Simulation summary

According to PBE+D3(BJ), trigonal TaSn$_2$S$_3$Se$_3$ [P3m1] has a density of states within about 0.2 eV of the Fermi level of 0.244 states/eV per atom.
At the GFN1-xTB (tight binding) level, SnPbSi2Ge4 [Fmm2] shows a volume of 26.6 Å³ per atom.